{"formula": "(112̄0)-oriented AlBNSb surface", "sg": "P3m1", "case": "6.8 Å film", "xc": "r²SCAN+rVV10", "ionisation energy [eV]": 4.54}
{"formula": "MoNiSi", "case": "(110) surface slab, about 10 Å thick (on the ordered crystal's own axes)", "xc": "PBE", "magnetic moment per atom [μ_B/atom]": 0.31}
{"formula": "HgZn5Te6", "sg": "Cm", "xc": "r2SCAN", "mh* (harmonic average over directions) [m_e]": 0.198}
{"formula": "Zr2CSn MAX phase", "sg": "P63/mmc", "xc": "PET-MAD-S 1.6 (machine-learned potential)", "E_form [eV/atom]": -0.92}
{"formula": "Hf3SSe3Te2", "sg": "Cm", "xc": "rev-vdW-DF2", "E_form [eV/atom]": -1.23}
{"formula": "W", "sg": "Im-3m", "xc": "PBEsol", "polycrystalline Poisson's ratio ν (Hill average)": 0.307, "longitudinal acoustic velocity (polycrystalline average) [km s⁻¹]": 5.147, "aggregate shear-wave velocity VS [km s⁻¹]": 2.716, "θD from the mean sound velocity [K]": 361.3, "experiment": "Poisson's ratio = 0.27 (polycrystal, 298 K), longitudinal speed of sound = 5410 m/s (polycrystal, drawn), transverse speed of sound = 2.909 km/s (cubic, 0 K), Debye temperature = 310 K (approximate value)"}
{"formula": "(112̄0)-oriented CGeSi₂ surface", "sg": "R3m", "case": "6.7 Å film", "xc": "RPBE", "work function Φ [eV]": 4.31}
{"formula": "Mo4SSe7", "sg": "P3m1", "case": "neutral Mo vacancy (site 2 of 4), 36-atom cell", "xc": "LDA", "remark": "doubtful: the moment doesn't fit the electron count, so bands are partly filled on this k-mesh", "net spin magnetisation per cell [μB]": 0.625, "maximum local spin moment [μB]": 0.134}
{"formula": "HfO₄Si", "sg": "F4̄3m", "case": "Ge at the Si position, 1 in 4", "xc": "PBE", "remark": "doubtful", "average bond length at the dopant site (4 nearest neighbors) [Å]": 1.758}
{"formula": "delafossite CuInO2", "sg": "R-3m", "case": "Sn substituting for In, 1 in 7", "xc": "PBEsol", "lattice parameter along the a axis [Å]": 3.316, "length of lattice vector c [Å]": 17.34, "average bond length at the dopant site (6 nearest neighbors) [Å]": 2.118, "volume change per atom [%]": 0.944}
{"formula": "GeSi3O8", "sg": "Cmmm", "case": "Ag substituting for Si (site 1 of 2), 1 in 6", "xc": "PBEsol", "remark": "doubtful", "net spin magnetisation per cell [μB]": 0.500, "maximum local spin moment [μB]": 0.180}
{"formula": "HfS₈Sn₃", "sg": "Cm", "case": "neutral vacant S site (site 1 of 8), 24-atom cell", "xc": "r2SCAN", "remark": "doubtful", "net spin magnetisation per cell [μB]": 0.150, "maximum local spin moment [μB]": 0.024}
{"formula": "Hf4Zr2CN5", "sg": "Cm", "xc": "PET-OMat-S (machine-learned potential)", "shear modulus (VRH average) [GPa]": 143.7, "VRH-averaged elastic modulus E [GPa]": 360.1, "highest Γ-point phonon frequency of the simulation cell [cm⁻¹]": 603.8, "alloy formation enthalpy from the C2/m parent compounds Hf₂ZrN₃ and Hf₂ZrC₃ [meV/atom]": -26.57, "polycrystalline Poisson's ratio ν (Hill average)": 0.253, "longitudinal acoustic velocity (polycrystalline average) [km s⁻¹]": 6.198}
{"formula": "Hf₂N₆NbTaZr₂", "sg": "Amm2", "xc": "r²SCAN+SOC", "remark": "doubtful: it includes the strain energy of another functional's geometry", "E_form [eV/atom]": -1.63}
{"formula": "Si4CGe3", "sg": "Pm", "case": "S substituting for C (site 2 of 2), 1 in 4", "xc": "r2SCAN", "remark": "doubtful: it includes the strain energy of another functional's geometry", "substitutional energy [eV]": -1.19}
{"formula": "HfSiSn2O8", "sg": "Immm", "xc": "PBE0@PBE", "computed E_gap [eV]": 4.38}
{"formula": "W2ReS5Se", "case": "sheet", "xc": "PBEsol", "remark": "doubtful", "density of states N(E) averaged over approximately EF ± 0.4 eV [states/eV per atom]": 0.391}
{"formula": "Si", "sg": "Cmcm", "xc": "PBEsol", "lattice parameter along the a axis [Å]": 3.827, "b-axis lattice constant [Å]": 6.623, "length of lattice vector c [Å]": 6.324, "theoretical density [g/cm^3]": 2.328, "average nearest-neighbour interatomic distance [Å]": 2.348, "mean nearest-neighbour (NN) distance of silicon for a coordination number of 4 [Å]": 2.352, "experiment": "Si (Fd-3m): density = 2.33 g/cm³ (bulk)"}
{"formula": "MoS₃Se₃W₂", "sg": "Cm", "xc": "PET-OMat-S+D3(BJ) (machine-learned potential)", "E_form [eV/atom]": -0.78}
{"formula": "SSe₂", "sg": "C2", "xc": "LDA", "remark": "doubtful: it includes the strain energy of another functional's geometry", "enthalpy of mixing ΔH_mix with respect to pure P3121 sulfur and P3121 selenium [meV/atom]": 19.95}
{"formula": "Au₂Hf", "sg": "I4/mmm", "case": "Nb at the Hf position, 1 in 9", "xc": "TPSS", "density of states N(E) averaged over approximately EF ± 0.4 eV [states/eV per atom]": 0.477}
{"formula": "In4Al2As3Sb3", "sg": "P3m1", "case": "neutral In vacancy (site 3 of 4), 36-atom cell", "xc": "HSEsol", "remark": "doubtful", "net spin magnetisation per cell [μB]": 0.000, "maximum local spin moment [μB]": 0.003}
{"formula": "AgCuS", "sg": "Cmcm", "case": "(100) surface, 3.9 Å film", "xc": "PBEsol", "electron affinity χ [eV]": 3.05}
{"formula": "Nb₅S₂Se₂", "sg": "C2/m", "xc": "GFN1-xTB (tight binding)", "mean atomic volume [Å³/atom]": 17.6}